When tetragonal CaPd2Au4 intermetallic (space group I4/mmm) is calculated with the bands' velocities (r2SCAN, with PBEsol's spin-orbit correction), the r2SCAN plasma frequency is 4.08 eV.

We ran Boltzmann equation in r2SCAN+U on triclinic indium molybdenum oxide InMoO3 (space group P-1) and found that its off-diagonal share of the phonon thermal conductivity at 300 K in an r2SCAN+U BTE calculation is 8.31 % and its average frequency-normalised phonon broadening at 300 K at the r2SCAN+U level is 2.0 %.